First-principles data

ωB97M-V/SMD//B3LYP-D4 gives the first transition state in the aqueous cleavage of the Sn-N bond of Sn(OH)3-NHSn(OH)3 (a cluster model of the oxidised surface of a nitride of Sn) by HF with H3O⁺ (3 further explicit waters, etchant at 1 mol/L, its parts already together, a path on which the metal first binds the new group; at this point: Sn-F forms) a Wiberg bond index of the Sn–N bond to the leaving group of 0.59, a charge of the central Sn in Knizia's intrinsic atomic orbital scheme of 1.97 e, an IAO charge on the leaving N of -0.94 e and a Wiberg bond order of the Sn–F bond being formed of 0.10. ωB97M-V/SMD//B3LYP-D4 gives the first transition state in the aqueous cleavage of the Sn-N bond of Sn(OH)3-NHSn(OH)3 (a cluster model of the oxidised surface of a nitride of Sn) by HF (3 further explicit waters, etchant at 1 mol/L, a path on which the metal first binds the new group; at this point: Sn-F forms, Sn-O breaks and H transfer) a Wiberg bond index of the Sn–N bond to the leaving group of 0.58, a charge of the central Sn in Knizia's intrinsic atomic orbital scheme of 1.95 e, an IAO charge on the leaving N of -0.94 e and a Wiberg bond order of the Sn–F bond being formed of 0.12. ωB97M-V/SMD//B3LYP-D4 predicts that the second transition state in the aqueous cleavage of the Sn-N bond of Sn(OH)3-NHSn(OH)3 (a cluster model of the oxidised surface of a nitride of Sn) by H2O2 (keeping its O-O bond) (3 further explicit waters, etchant at 1 mol/L, a path on which the metal first binds the new group; at this point: Sn-N breaks) has a Wiberg bond index of the Sn–N bond to the leaving group of 0.05, a charge of the central Sn in Knizia's intrinsic atomic orbital scheme of 1.95 e and an IAO charge on the leaving N of -0.99 e.